Calculated properties

| Compound | System | Method | Remark | Energy of the atom in the outermost layer relative to the ninth layer [eV] |
|---|---|---|---|---|
| bare diamond(001) surface, 2×1 reconstructed | neutral Sn atom on C's site, 1.01 nm² supercell | RPBE//r²SCAN+rVV10 | r2SCAN+rVV10 missed its lab check; a structure isn't fully relaxed; includes a rearrangement of the surface; its electronic state is in doubt | -12.91 |